DFT results

r²SCAN+rVV10 run on BaAg2SnSe2S2 in C2, Sn-119 Mossbauer data finished: δ(Sn) relative to CaSnO3 or SnO2 = 1.47 mm/s, ΔEQ(Sn) = 0.17 mm/s, electric field gradient Vzz at Sn = -2.00 ×10²¹ V/m², electric field gradient asymmetry η at the tin nucleus = 0.36
DFT-r2SCAN run on CaRhSn2 in Cmcm, 119Sn Mössbauer spectrum finished: δ(Sn) relative to CaSnO3 or SnO2 = 1.84 mm/s, ΔEQ(Sn) = -1.20 mm/s, electric field gradient Vzz at Sn = 14.3 ×10²¹ V/m², electric field gradient asymmetry η at the tin nucleus = 0.31
DFT-r2SCAN run on GaSnO(BO3) in Pnma, Sn-119 Mossbauer data finished: δ(Sn) relative to CaSnO3 or SnO2 = 3.08 mm/s, ΔEQ(Sn) = 1.56 mm/s, electric field gradient Vzz at Sn = -18.8 ×10²¹ V/m², electric field gradient asymmetry η at the tin nucleus = 0.07
DFT-r2SCAN run on Ca5Zn4Sn in P4/mmm, Sn-119 Mossbauer data finished: δ(Sn) relative to CaSnO3 or SnO2 = 2.21 mm/s, ΔEQ(Sn) = 1.20 mm/s, electric field gradient Vzz at Sn = -14.5 ×10²¹ V/m², electric field gradient asymmetry η at the tin nucleus = 0.00
r²SCAN+rVV10 run on Sr4SnI4 in C2/m, Sn-119 Mossbauer data finished: δ(Sn) relative to CaSnO3 or SnO2 = 1.85 mm/s, ΔEQ(Sn) = 0.31 mm/s, electric field gradient Vzz at Sn = 3.23 ×10²¹ V/m², electric field gradient asymmetry η at the tin nucleus = 0.98
DFT-r2SCAN run on YRh3Sn2 in P6/mmm, 119Sn Mössbauer spectrum finished: δ(Sn) relative to CaSnO3 or SnO2 = 1.56 mm/s, ΔEQ(Sn) = 1.40 mm/s, electric field gradient Vzz at Sn = -16.9 ×10²¹ V/m², electric field gradient asymmetry η at the tin nucleus = 0.00
DFT-r2SCAN run on La5Sn3I in P63/mcm, 119Sn Mössbauer spectrum finished: δ(Sn) relative to CaSnO3 or SnO2 = 1.88 mm/s, ΔEQ(Sn) = -0.68 mm/s, electric field gradient Vzz at Sn = 8.22 ×10²¹ V/m², electric field gradient asymmetry η at the tin nucleus = 0.11
DFT-r2SCAN run on Rh2SnBi in P-6m2, Sn-119 Mossbauer data finished: δ(Sn) relative to CaSnO3 or SnO2 = 1.78 mm/s, ΔEQ(Sn) = -0.74 mm/s, electric field gradient Vzz at Sn = 8.87 ×10²¹ V/m², electric field gradient asymmetry η at the tin nucleus = 0.00